Simulation summary

crystal  system  theory  transition-state interatomic distance of the F–H bond made in the reaction [Å]  TS bond length of the Sn–H bond that is cleaved [Å]  TS bond length of the Ge–F bond that is cleaved [Å]  lower bound on the size of the imaginary frequency along the reaction coordinate at the TS [1/cm]
otherwise H-covered Ge(001)-2×1  reaction F* + H* → HF(g) (recombinative desorption) at facing atoms of two dimer rows (Ge-F and Sn-H), 2.56 nm² cell  r2SCAN+rVV10  1.24  2.05  2.06  1096